Calculated properties

With RPBE//rev-vdW-DF2, we obtain for Mo(CO)6(ads) on NH-precovered Mo(110) with a NH areal density of 9.1 × 10^14 cm⁻² (1.75 nm² cell) (remark: the same calculation in rev-vdW-DF2 missed its lab check on clean surfaces) an adsorption energy ΔE_ads (exothermic negative) of -0.90 eV and a shift in adsorption energy vs. the clean surface (positive if weaker) of 1.16 eV. Calculations on RuCp2 adsorbed on Si(111), with one Cl on each top Si atom (coverage 0.87 per nm², intact) with RPBE-D3//r²SCAN+rVV10 (remark: not checked against measurements; the gap nearly closes, so it's sensitive to the cell and method) yield an adsorbate binding energy Eb (more negative = stronger binding) of -0.43 eV. With RPA+rSE@PBEsol//r²SCAN+rVV10, we obtain for H2O adsorbed on α-cristobalite SiO2(101) with 4.9 NH2 per nm² (coverage 0.61 per nm², intact) (remark: not checked against measurements; the surface is metastable, as it has a lower form) an adsorbate binding energy Eb (more negative = stronger binding) of -0.53 eV. With RPBE//rev-vdW-DF2, we obtain for MoO2Cl2 adsorbed on the Cl-precovered (8.1 nm⁻²), Si-terminated (112) surface of tetragonal MoSi2 (1.24 nm² cell) (remark: the same calculation in rev-vdW-DF2 missed its lab check on clean surfaces; the surface itself rearranges; the layer rearranges into a higher form than its reference, and a lower one may exist; it may split as it lands; the layer has a lower arrangement that the search missed; may include a further rebuilding of the surface) an adsorption energy ΔE_ads (exothermic negative) of 1.68 eV. With rev-vdW-DF2//r²SCAN+rVV10, we obtain for trifluoroacetylacetone (enol) adsorbed on hydroxylated anatase TiO2(001), with 4.7 terminal OH per nm² (coverage 0.78 per nm², intact) (remark: not checked against measurements; the real surface's reconstruction is left out) an adsorbate binding energy Eb (more negative = stronger binding) of -0.66 eV. With RPBE-D3//r²SCAN+rVV10, we obtain for Cr(CO)6 adsorbate on non-crystalline Al2O3 with an areal density of 7.2 OH groups per nm² (coverage 0.90 per nm², intact) (remark: not checked against measurements; one small patch, and a learned potential made the glass; the surface is metastable, as it has a lower form; a bond of the surface opens) an adsorbate binding energy Eb (more negative = stronger binding) of -0.68 eV. Calculations on CH3NCH2 adsorbed on Ru/Si-terminated CsCl-type RuSi(110) with RPBE//rev-vdW-DF2 (remark: the same calculation in rev-vdW-DF2 missed its lab check) yield an adsorption energy ΔE_ads (exothermic negative) of -0.24 eV and an E_form (ref. CH4(g), NH3(g), H2(g)) of 3.08 eV. Calculations on adsorbed HfCl4 on clean GaAs(110) (coverage 0.74 per nm², intact) with RPA+rSE@PBEsol//r²SCAN+rVV10 (remark: not checked against measurements) yield an adsorbate binding energy Eb (more negative = stronger binding) of -1.32 eV.